formula	space group	method	remark	hole effective mass (harmonic mean over directions) [m₀]
Li2NaP2Sc	P-3m1, No. 164	PBEsol+SOC	doubtful: the gap is so narrow that the bands may be inverted	0.311